r2SCAN meta-GGA gives GdThSbO2 in Cmce, #64 a ΔHf of -3.02 eV atom⁻¹.